Calculated properties

Within PET-OMAD-S (machine-learned potential), ZrTiC2 in Pmmn is found to have a G_H of 157.2 GPa, a modulus of elasticity (Hill average) of 384.0 GPa, a Poisson's ratio (Voigt–Reuss–Hill average) of 0.221, a polycrystalline longitudinal sound velocity of 8.576 km s⁻¹, a transverse sound velocity v_t of the polycrystalline aggregate of 5.132 km s⁻¹ and a Debye characteristic temperature from elastic data of 752.5 K. Within r²SCAN, TaNb2Cr2Mo in Cmmm (+1.2% biaxial strain in the (010) plane) is found to have a density of states N(E) averaged over approximately E_F ± 0.2 eV of 0.778 states/eV per atom, an energy difference ΔE with respect to the unstrained lattice of 4.407 meV per atom and an average of the two in-plane principal stresses (tension taken as positive) of 3.666 GPa.